Computed values

AuInPt6 (P4/mmm), Ag_Pt (next to 4 Au and 8 Pt), 1/24 substitution
functional: r²SCAN
energy of substitution: 0.13 eV

La5Pt2Sn (Fmmm), K substituting for La (3-fold site), 1 in 20
functional: HSE
remark: doubtful: it includes the strain energy of another functional's geometry
energy of substitution: 1.63 eV

beta-W-type InNb3, vanadium substitutional on In, 1/8 substitution
functional: HSE
energy of substitution: -0.46 eV

CuH2O6Se2 (P21/c), Al_Cu, 1/4 substitution
functional: PET-OMat-S (machine-learned potential)
remark: not the ground state
energy of substitution: -5.34 eV